Simulation summary

Pd4AuGa (space group Cmmm, no. 65) was studied in r2SCAN meta-GGA, where its mean imaginary part of the interband dielectric function from 800 to 2500 nm equals 44.
Within r²SCAN+rVV10, La2SnTe5 (space group Pbam) is found to have a La 5d partial density of states at the Fermi level per eV per La atom of 0.11, a La 4f partial density of states at the Fermi level per eV per La atom of 0.058, a Sn 5s partial density of states at the Fermi level per eV per Sn atom of 0.25, a Sn 5p partial density of states at the Fermi level per eV per Sn atom of 0.074, a Te 5s partial density of states at the Fermi level per eV per Te atom of 0.008 and a Te 5p partial density of states at the Fermi level per eV per Te atom of 0.37.